ordered W₀.₅Mo₀.₅O₃ (No. 6)
functional: HSE06
remark: doubtful
hole eff. mass (directional harmonic avg.): 1.624 mₑ

SrBi₂O₆ (No. 162)
functional: vdW-DF
hole eff. mass (directional harmonic avg.): 3.734 mₑ

Al3GaSe2S2 (Cm)
functional: r²SCAN+D3(BJ)
hole eff. mass (directional harmonic avg.): 0.497 mₑ

ordered WSe₁.₅Te₀.₅ (No. 10)
functional: LDA
hole eff. mass (directional harmonic avg.): 1.031 mₑ

Nb₂Mo₂O₁₁ (No. 166), 2D sheet, 2 ML
functional: rVV10
remark: doubtful
hole eff. mass (directional harmonic avg.): 1.559 mₑ

KSnFBr₂ (No. 11)
functional: rVV10
hole eff. mass (directional harmonic avg.): 0.973 mₑ
Voigt–Reuss–Hill shear modulus: 8.43 GPa
Young's modulus (Voigt–Reuss–Hill average): 21.99 GPa
Poisson's ratio (Hill): 0.304

ZrTi₂Pd₄Sb₄ (No. 121)
functional: GGA-PBEsol
remark: doubtful
hole eff. mass (directional harmonic avg.): 0.814 mₑ

ordered AgAl₀.₅Ga₀.₅S₀.₅Se₁.₅ (No. 1)
functional: LDA
hole eff. mass (directional harmonic avg.): 0.275 mₑ
energy of mixing ΔE_mix (reference states: Ag₂Al₂SSe₃ and Ag₂Ga₂SSe₃, both in space group C2): 1.298 meV atom⁻¹

Cs₂TaVCl₁₂ (No. 10)
functional: LDA
remark: doubtful
hole eff. mass (directional harmonic avg.): 6.494 mₑ

ordered Sn₁.₅SiGe₀.₅N₄ (No. 8)
functional: GLLB-SC
hole eff. mass (directional harmonic avg.): 0.817 mₑ

PbAt2 (P63mc), sheet, 1 layer
functional: GGA-PBEsol
hole eff. mass (directional harmonic avg.): 0.992 mₑ

SrMnF₆ (No. 166)
functional: r²SCAN+rVV10
hole eff. mass (directional harmonic avg.): 4.155 mₑ
largest single-site spin moment (m_max): 2.560 μ_B

Ba₃Sr₃Bi₂SbCl₃ (No. 8)
functional: HISS
hole eff. mass (directional harmonic avg.): 0.592 mₑ
Voigt–Reuss–Hill shear modulus: 7.23 GPa
Young's modulus (Voigt–Reuss–Hill average): 18.29 GPa
maximum zone-centre vibrational frequency of the computational cell: 135.7 cm-1
energy of mixing ΔE_mix (reference states: BaSrSbCl and BaSrBiCl, both in space group R3m): -1.158 meV atom⁻¹
Poisson's ratio (Hill): 0.264

K₂SrCd₂O₄ (No. 12)
functional: r²SCAN+D3(BJ)-ATM
remark: doubtful
hole eff. mass (directional harmonic avg.): 1.805 mₑ

ordered Cd₀.₂Hg₀.₂Zn₀.₆Te (No. 8)
functional: GGA-PBEsol
hole eff. mass (directional harmonic avg.): 0.130 mₑ
Voigt–Reuss–Hill shear modulus: 19.42 GPa
Young's modulus (Voigt–Reuss–Hill average): 51.12 GPa
Poisson's ratio (Hill): 0.316
longitudinal acoustic velocity (polycrystalline average): 3.390 km/s

Mg₄NbSbAs₆ (No. 8)
functional: r²SCAN
remark: doubtful: the gap is so narrow that the bands may be inverted
hole eff. mass (directional harmonic avg.): 0.769 mₑ

HgGaTeI (No. 156), 2D sheet, 3 ML
functional: r²SCAN+rVV10
hole eff. mass (directional harmonic avg.): 3.317 mₑ

BaScAgS₂Se (No. 63)
functional: r²SCAN+rVV10
hole eff. mass (directional harmonic avg.): 0.569 mₑ

ordered Mg₀.₄Zn₀.₆S₀.₂Se₀.₈ (No. 44)
functional: GGA-PBEsol
hole eff. mass (directional harmonic avg.): 0.415 mₑ
Voigt–Reuss–Hill shear modulus: 22.31 GPa
Young's modulus (Voigt–Reuss–Hill average): 59.49 GPa
Poisson's ratio (Hill): 0.333
longitudinal acoustic velocity (polycrystalline average): 4.577 km/s

MgBrAt (No. 12), 2D sheet, thickness 1 layer
functional: LDA
remark: doubtful
hole eff. mass (directional harmonic avg.): 0.411 mₑ

BaSr₂Te₃ (No. 15)
functional: GAM
hole eff. mass (directional harmonic avg.): 0.398 mₑ

ordered Mg₀.₂Cd₀.₄Hg₀.₄S (No. 119)
functional: LDA
hole eff. mass (directional harmonic avg.): 0.234 mₑ

InAlBP3 (Imm2)
functional: GGA-PBEsol
hole eff. mass (directional harmonic avg.): 0.235 mₑ
Voigt–Reuss–Hill shear modulus: 48.70 GPa
Young's modulus (Voigt–Reuss–Hill average): 124.7 GPa
Poisson's ratio (Hill): 0.281
empirically predicted hardness H_V: 7.353 GPa

MgTl₂SiTeSe₃ (No. 8)
functional: GGA-PBEsol
hole eff. mass (directional harmonic avg.): 0.417 mₑ
Voigt–Reuss–Hill shear modulus: 13.23 GPa
Young's modulus (Voigt–Reuss–Hill average): 34.13 GPa
maximum zone-centre vibrational frequency of the computational cell: 395.4 cm-1
energy of mixing ΔE_mix (reference states: MgTl₂SiTe₄ and MgTl₂SiSe₄, both in space group I-42m): 5.551 meV atom⁻¹
Poisson's ratio (Hill): 0.290